DFT results

## tungsten titanium silicide (WTiSi₂) (space group Pmc2₁, orthorhombic), (001)-plane biaxial strain: +2%
PET-OMat-S (machine-learned potential) results
atomic volume: 14.8 Å3/atom

## GaAlAs2 (space group P3m1)
PBE results
theoretical E_gap: 0.74 eV

## zirconium tantalum molybdenum silicide (Zr₂TaMoSi₄) (space group Pmm2, orthorhombic)
PBEsol results
formation energy: -0.45 eV per atom

## RuRhAl₂ intermetallic (space group P4/mmm, tetragonal)
PBE results
lattice constant a: 3.001 Å
length of lattice vector c: 6.002 Å
ρ_calc: 7.923 g/cc
average nearest-neighbor distance: 2.589 Å
shortest Rh nearest-neighbour distance: 2.621 Å
first-shell Rh bond distance (max.): 2.621 Å